Simulation summary

Calculations on P at the (10-11)[1-210] symmetric tilt boundary in hexagonal close-packed Ru (substitutional solute on the Ru site, 7.6 atoms nm⁻²) with r2SCAN + Landauer transport (remark: this method missed its lab check on pure metals' clean boundaries; may not be converged) yield a ΔγGB (specific resistance change from the clean GB) of 0.37 fΩ m², a specific resistance (resistance × area) of 0.654 fΩ m², a mean electron reflection probability of 51.5 % and an areal Landauer conductance of 0.7873 ×10¹⁵ S/m².

With rev-vdW-DF2, we obtain for dissociation of adsorbed CH3CH2CH2CH into CH3CH2CH2C* and H* on Al-terminated θ-CuAl2(001) (remark: the surface itself rearranges) a d(C–H) at the transition state for the bond being cleaved of 1.62 Å, a ν_imag of the transition state (magnitude, slab frozen) of 1145 cm⁻¹, a net Bader charge on the adsorbate in the activated complex of -2.09 e and a ZPE difference between transition state and initial state of -0.19 eV.

With rev-vdW-DF2, we obtain for the reaction (EtCp)* → cyclo[C(CHCH3)CHCHCHCH]* + H* on Si-terminated IrSi(011) (axes b < a < c) (remark: not checked against measurements) a surface reaction energy ΔE, each adsorbate in its own cell of -0.13 eV.

With rev-vdW-DF2, we obtain for SiF3I adsorbed on Ru/Si-terminated CsCl-type RuSi(110) a ΔE_ZPE,ads of 0.01 eV, a net atoms-in-molecules (AIM) charge of the adsorbate of 0.06 e, a work function change upon adsorption at one adsorbate per 0.97 nm² of -0.41 eV and a largest harmonic frequency of the adsorbed species of 953 cm⁻¹.

Calculations on antiperovskite La3InN (cell and coordinates from the r²SCAN meta-GGA) with LAK + Boltzmann transport with a constant mean free path (remark: the same calculation in r2SCAN missed its lab check; without dispersion, so weakly bound layers or chains may lie too far apart) yield a normal Hall coefficient at 295 K (low field, negative for n-type conduction) of -4.92 ×10⁻¹⁰ m³/C.

Calculations on S on Si's site in diamond cubic Si [Fd-3m] (charge +1, spin 1/2, about C3v symmetry, nucleus: S with 4 Si at 2.42 to 2.46 Å, part of the defect, 2.45 Å from the atom with the most spin) with DD-PBE0 on HSE06 geometries (remark: the isotropic part lacks core polarization) yield an isotropic hyperfine parameter a for ³³S of 300 MHz and a b(³³S) [A∥ = a + 2b] of 0.22 MHz.

With r2SCAN ΔSCF, we obtain for a Zn atom (neighbours O at 1.84, 1.88 and 1.90 Å; nearest metal Zn at 3.02 Å; 2.11 Å from the defect) at an O vacancy (charge +2; the missing O was bonded to 2 Ga and 1 Zn; nearest metals Zn at 2.1 Å, Ga at 2.7 Å, Ga at 2.9 Å, Ga at 3.3 Å and Ga at 3.3 Å) in non-crystalline In–Ga–Zn oxide with [In]:[Ga]:[Zn] = 1:2:1 (remark: not checked against measurements; a learned potential made the glass; includes a lasting rearrangement of the glass; without the cell's charged background, about 0.2 eV higher per unit of positive charge) a XPS chemical shift ΔEb of the Zn 2p level relative to its mean in the defect-free film of 0.44 eV.

Calculations on the reaction [Hf(OH)4(H2O)2] + HCO3⁻ + H⁺ ⇌ [Hf(CO3)(OH)2(H2O)3] + H2O in aqueous solution (ligand, in any protonation state: carbonate) with ωB97M-V/SMD//B3LYP-D4 with 12 explicit outer waters plus a DLPNO-CCSD(T) correction found without them (remark: not checked against measurements, and ωB97M-V/SMD's mean absolute error on binding constants is 1.8 log units) yield a log10 equilibrium constant (25 °C) of 12.0.

With ωB97M-V/SMD//B3LYP-D4, we obtain for the wet-etch step in which aqueous H3O⁺ breaks the Si-F bond of SiH(SiH3)2-F (a model cluster for silicon previously etched with a halogen) by acid hydrolysis (3 additional explicit H₂O, etchant at 1 mol L⁻¹, associative reaction path) (remark: this method missed its lab check; the change with temperature is unreliable; probably too high, as the hydronium must stay beside the bond) a Gibbs free energy of activation ΔG‡ at 80 °C for the greatest climb from the reactants or any previously reached minimum of 98.4 kJ/mol, a log10 of the per-bond transition state theory rate in s⁻¹ at 80 °C in 1 M etchant of -1.7, a Gibbs free energy of activation ΔG‡ at 160 °C for the greatest climb from the reactants or any previously reached minimum of 114.6 kJ/mol and a log10 of the per-bond transition state theory rate in s⁻¹ at 160 °C in 1 M etchant of -0.9.

Calculations on S replacing O (S_O) in monoclinic hafnium oxide [P21/c] (charge -1, spin 1/2, on the O site with 3 Hf at a mean 2.08 Å, about C1 symmetry, nucleus: S with 3 Hf at 2.37 to 2.52 Å and 2 O at 2.66 to 2.70 Å, part of the defect, 2.39 Å from the atom with the most spin) with HSE yield a ³³S quadrupolar coupling constant CQ of -6.96 MHz, an electric field gradient asymmetry parameter of 0.22, an atomic spin population (Voronoi partitioning) of 0.014 electrons, an integrated s spin density inside the atomic PAW sphere of -0.001 electrons, a p-projected spin magnetization within the atom's PAW sphere of -0.004 electrons and a d-projected spin magnetization within the atom's PAW sphere of 0.004 electrons.

With B2GP-PLYP-D3(BJ)//ωB97X-D3(BJ), we obtain for the gas-phase dissociative ionization e⁻ + Rh(C4H6) → Rh + 1,3-C4H6⁺ + 2 e⁻ (ligand: butadiene) (remark: not checked against measurements; a ground state's spin is unsure; an atom's spin-orbit lowering may be too small) a thermochemical threshold Eth(0 K) of 10.98 eV.

With r2SCAN with semicore states, we obtain for an O atom (bonded to 3 Ga at 1.88 to 1.92 Å) (the higher in coupling of 2 such) in amorphous Ga2O3 (defect-free, quenched sample 2) (remark: such values missed their lab check; a learned potential made the glass) a nuclear quadrupole coupling constant C_Q of ¹⁷O of 5.46 MHz.

With r2SCAN+rVV10//rev-vdW-DF2, we obtain for the reaction RhCl(CO)2* + H* → Rh(CO)2* + HCl* on Rh(211) (remark: the same calculation in rev-vdW-DF2 missed its lab check; probably too high; no saddle, and the path may rise further; the slab's lower magnetic state isn't used; a reactant or product has no intact minimum) a barrier along the proposed path, relative to the separately adsorbed reactants of 2.14 eV.

Calculations on the reaction Mo(NtBu)2(NMe2)2 → Mo(NtBu)2(NMe2)* + NMe2* (Mo(NtBu)2(NMe2)2 = bis(tert-butylimido)bis(dimethylamido)molybdenum) on amorphous WO3 with 4.1 OH per nm² (a model of tungsten's native oxide) (1.46 nm² cell) with r2SCAN+rVV10 (remark: one patch of a glass that a learned potential made) yield a Bader charge on the reacting W atom in the transition state of 3.00 e, a Bader charge on the reacting O atom in the transition state of -1.08 e, a Bader charge on the reacting Mo atom in the transition state of 2.31 e and a Bader charge on the reacting N atom in the transition state of -1.18 e.

Calculations on the CH2C/W(110) adsorption system with rev-vdW-DF2 yield a minimum adsorbate–surface C–W distance of 2.09 Å, an intra-adsorbate C–C bond length of 1.45 Å and a maximum C-H bond length within the adsorbate of 1.14 Å.

Calculations on an isolated Ru atom on pristine W2N(001) (tetragonal, prototype β-Mo2N) with rev-vdW-DF2 (remark: the surface is metastable, as it has a lower form) yield a shortest distance to an W atom at the transition state of the lowest-barrier hop of 2.35 Å, a saddle-point height over the outermost atom of the clean surface, lowest-energy hopping path of 1.55 Å, a net Bader charge at the saddle point of the lowest-energy hopping path of -0.32 e and an abs(ms) of the adatom from Hirshfeld partitioning, saddle point of the lowest-barrier hop of 0.00 Bohr magnetons.